hexagonal MoS<sub>2</sub> (0001)/hexagonal Na<sub>3</sub>As (0001) interface | r²SCAN+rVV10 | work of separation (WoS) 0.53 J/m² | d<sub>min</sub> (film–substrate) 2.88 angstrom | potential step due to the interface dipole 2.27 eV
Fm-3m Co2MnAl(110) on Fm-3m Rh(110) | r²SCAN+rVV10 | work of separation (WoS) 4.87 J/m² | d<sub>min</sub> (film–substrate) 2.51 angstrom | contact potential 0.48 eV
TiO<sub>2</sub> (101) (I4<sub>1</sub>/amd)/GaSe (0001) (P-6m2) interface | r²SCAN+rVV10 | work of separation (WoS) 0.26 J/m² | d<sub>min</sub> (film–substrate) 3.05 angstrom | potential step due to the interface dipole 0.07 eV
Cr (110) on a NbN (001) (rock salt type) substrate | r²SCAN+rVV10 | interfacial cleavage energy 2.87 J/m² | min(W<sub>sep</sub>, 2γ_metal) 2.87 J/m² | θ<sub>c</sub> 95 deg | interfacial distance 1.57 angstrom
F-43m InP(111)A on F-43m GaAs(111)B, fit 3 | r²SCAN+rVV10 | interfacial separation energy per unit area 2.41 J/m² | closest approach of atoms across the junction 2.39 angstrom | interface dipole barrier -0.54 eV
Sr (001) on a TiAl-terminated Ti<sub>3</sub>AlC (111) (antiperovskite type) substrate | r²SCAN+rVV10 | interfacial cleavage energy 1.86 J/m² | min(W<sub>sep</sub>, 2γ_metal) 0.84 J/m² | θ<sub>c</sub> 0 deg | interfacial distance 2.89 angstrom
orthorhombic TlI (111)/rhombohedral NaHoS<sub>2</sub> (0001) interface | r²SCAN+rVV10 | work of separation (WoS) 0.52 J/m² | d<sub>min</sub> (film–substrate) 2.87 angstrom | potential step due to the interface dipole 2.31 eV
hexagonal YCo<sub>5</sub> (0001)/cubic RuAl (111) interface | r²SCAN+rVV10 | work of separation (WoS) 4.82 J/m² | d<sub>min</sub> (film–substrate) 2.38 angstrom | contact potential 0.04 eV
cubic TiC (100)/monoclinic AlNbO<sub>4</sub> (001) interface | r²SCAN+rVV10 (remark: this method failed a lab check: work of separation) | work of separation (WoS) 1.13 J/m²
tetragonal ZnGeAs<sub>2</sub> (101)/hexagonal MoS<sub>2</sub> (0001) interface | r²SCAN+rVV10 | work of separation (WoS) 0.22 J/m² | d<sub>min</sub> (film–substrate) 2.88 angstrom | potential step due to the interface dipole -0.07 eV
Os (0001) on a ZrO<sub>2</sub> (101) (tetragonal zirconia structure) substrate | r²SCAN+rVV10 (remark: this method failed a lab check: a work of adhesion's change between two substrates) | interfacial cleavage energy 1.54 J/m² | min(W<sub>sep</sub>, 2γ_metal) 1.54 J/m² | θ<sub>c</sub> 125 deg
Fd-3m YIr2(111) on P-3m1 Ge2As2Te5(0001) | r²SCAN+rVV10 (remark: this method failed a lab check: work of separation) | work of separation (WoS) 1.96 J/m²
tetragonal Cu<sub>2</sub>S (100)/rhombohedral NaInSe<sub>2</sub> (01-12) interface | r²SCAN+rVV10 | work of separation (WoS) 0.59 J/m² | d<sub>min</sub> (film–substrate) 2.33 angstrom | potential step due to the interface dipole 0.45 eV
cubic NiSi<sub>2</sub> (110)/tetragonal ZnGeAs<sub>2</sub> (100) interface | r²SCAN+rVV10 (remark: this method failed a lab check: work of separation) | work of separation (WoS) 1.09 J/m²
orthorhombic YCuS<sub>2</sub> (001)/rhombohedral Bi<sub>2</sub>Te<sub>3</sub> (0001) interface | r²SCAN+rVV10 | work of separation (WoS) 0.26 J/m² | d<sub>min</sub> (film–substrate) 2.66 angstrom | potential step due to the interface dipole 0.39 eV
orthorhombic CaSc<sub>2</sub>O<sub>4</sub> (100)/hexagonal MoTe<sub>2</sub> (0001) interface | r²SCAN+rVV10 | work of separation (WoS) 0.37 J/m² | d<sub>min</sub> (film–substrate) 3.16 angstrom | potential step due to the interface dipole -0.18 eV
CuAu (101) on a Nb<sub>2</sub>O<sub>5</sub> (110) (B-type pentoxide type) substrate | r²SCAN+rVV10 (remark: this method failed a lab check: a work of adhesion's change between two substrates) | interfacial cleavage energy 0.80 J/m² | min(W<sub>sep</sub>, 2γ_metal) 0.80 J/m² | θ<sub>c</sub> 115 deg
C2/m Zn2V2O7(110) on P-3m1 BaMg2Sb2(0001) | r²SCAN+rVV10 | work of separation (WoS) 0.92 J/m² | d<sub>min</sub> (film–substrate) 2.00 angstrom | potential step due to the interface dipole 1.30 eV
orthorhombic Co<sub>2</sub>Si (001)/trigonal BaSb<sub>2</sub>O<sub>6</sub> (11-20) interface | r²SCAN+rVV10 (remark: this method failed a lab check: work of separation) | work of separation (WoS) 2.34 J/m²
cubic PrMg (110)/orthorhombic GdGaO<sub>3</sub> (001) interface | r²SCAN+rVV10 (remark: this method failed a lab check: work of separation) | work of separation (WoS) 2.54 J/m²
P63/mmc PtSn(10-11) on Pnma GeSe(100) | r²SCAN+rVV10 (remark: this method failed a lab check: work of separation) | work of separation (WoS) 1.25 J/m²
P-1 Ca2V2O7(101) on P4/nmm Ba2OTe(001) | r²SCAN+rVV10 | work of separation (WoS) 0.47 J/m² | d<sub>min</sub> (film–substrate) 2.79 angstrom | potential step due to the interface dipole -0.16 eV
orthorhombic BaTiO<sub>3</sub> (010)/orthorhombic Sr<sub>2</sub>PdO<sub>3</sub> (001) interface | r²SCAN+rVV10 | work of separation (WoS) 0.73 J/m² | d<sub>min</sub> (film–substrate) 2.40 angstrom | potential step due to the interface dipole 0.92 eV
tetragonal La<sub>2</sub>O<sub>2</sub>Te (103)/monoclinic SrBi<sub>2</sub>O<sub>4</sub> (100) interface | r²SCAN+rVV10 | work of separation (WoS) 0.44 J/m² | d<sub>min</sub> (film–substrate) 2.71 angstrom | potential step due to the interface dipole 0.55 eV